Simulation summary

[PBE0] Ag2SiSeTe2 [Cmc21], +1.6% biaxial strain in the (100) plane, other dimensions held: calculated E_gap = 1.59 eV
[PBEsol] FeNbF6 [Fm-3m], no spin: lattice parameter a = 7.820 Å, ρ = 3.649 g/cm³, avg. NN distance rNN = 1.952 Å
[r2SCAN] tetragonal FeNi4Zn2Sn intermetallic [No. 123] (remark: not the ground state): net magnetization = 0.60 μB/atom
[HSE06] LiCd2InSe4 [I-42m], -3% biaxial strain in the (001) plane: calculated direct band gap = 2.027 eV, harmonic average of the effective mass of holes over crystal directions = 0.369 m_0, strain energy = 6.779 meV/atom, mean in-plane stress σ∥ (positive = tensile) = -1.325 GPa
[r2SCAN+rVV10] triclinic C8H6BrN3O2 [No. 2], +2.4% biaxial strain in the (001) plane, other dimensions held (remark: doubtful): me* = 5.47 m_0
[PBEsol] orthorhombic MnFeCoNi5 intermetallic [No. 38]: transverse acoustic velocity vT in polycrystalline form = 3.533 km s⁻¹, Debye temperature (elastic) = 531.9 K
[r2SCAN] tetragonal strontium silver silicide SrAg2Si2 [No. 139]: calculated E_gap = 0.00 eV
[r2SCAN] tetragonal ordered Hf0.75Zr0.25O2 [No. 115], -3% biaxial strain in the (001) plane, other dimensions held: harmonic average of the effective mass of holes over crystal directions = 1.099 m_0, mean in-plane stress σ∥ (positive = tensile) = -22.09 GPa
[rVV10] tetragonal xenon tetrafluoride (XeF4) [No. 87], +4.5% shear strain between [001] and [110]: calculated E_gap = 2.91 eV
[r2SCAN] hexagonal TiSiC2 [No. 186], +1.5% uniaxial strain along [11-20], other dimensions held: calculated E_gap = 1.43 eV
[PBEsol] hexagonal Ni7Ag2 intermetallic [No. 189] (remark: without LO-TO splitting): top zone-centre optical mode = 292 cm-1
[HSE06] ZnScAlSeTe3 [P1]: calculated direct band gap = 2.043 eV
[TPSS] D022 VAl3 [I4/mmm], +1% biaxial strain in the (110) plane: V/N = 14.7 Å³/atom
[HSE06] tetragonal BaAgPSe4 [No. 82], on the lattice of BaAgPS4: absorption edge at α = 10 μm⁻¹ = 2.949 eV, reflectivity at 589 nm = 18.63 %, index of refraction at 589 nm = 2.519, extinction coefficient κ (λ = 589 nm) = 0.001, index of refraction at 193 nm = 2.237, extinction coefficient κ (λ = 193 nm) = 1.456
[PET-OMat-S (machine-learned potential)] monoclinic MnFe2Ni8 intermetallic [No. 12], +2.4% uniaxial strain along [100]: strain energy = 3.736 meV/atom, uniaxial stress (tension positive) = 4.347 GPa
[PBEsol] tetragonal Co2NiAl intermetallic [No. 123]: density of states within about 0.2 eV of the Fermi energy = 1.220 states/eV per atom, average band velocity magnitude at EF = 1.839 10⁵ m/s, spin polarization around the Fermi energy = -73.17 %, maximum local spin moment = 1.333 Bohr magnetons